First-principles data

| Compound | Symmetry | Functional | Remark | Result |
|---|---|---|---|---|
| Al3Mn5K3SbO18 | P1, #1 | r2SCAN+rVV10 | the magnetic order is undecided | net spin moment 0.27 Bohr magnetons per atom |
| ReMn3O8 | P-3m1, #164 | r2SCAN | - | net spin moment 0.00 Bohr magnetons per atom |
| GaCuO | C2/m, #12 | PET-MAD, harmonic, on a structure that the potential relaxed and DFT didn't | - | frequency of the softest zone-centre optic mode with a machine-learning interatomic potential (negative when imaginary) 21 1/cm; ML-potential frequency of the top Gamma-point phonon excluding the LO shift 784 1/cm; lowest phonon frequency at cell-doubling wavevectors from a machine-learning potential (negative if imaginary) -59 1/cm; MLIP minimum phonon frequency ω_min (negative if imaginary, otherwise 0) -59 1/cm; highest phonon wavenumber calculated with a machine-learning force field 811 1/cm |
| SnCu2O5 | P2, #3 | r2SCAN+rVV10 | - | net spin moment 0.00 Bohr magnetons per atom |
| GaScN2 | P3m1, #156 | HSE06 | - | theoretical bandgap 3.71 eV |
| Ta2Ti3C4 | C2/m, #12 | r2SCAN | - | theoretical bandgap 0.00 eV |
| Mg2Ga2O5 | P21/m | r2SCAN | - | formation energy from the elements -2.50 eV/atom |
| Al3InY4 | P4/mmm, #123 | r2SCAN | - | formation energy from the elements -0.48 eV/atom |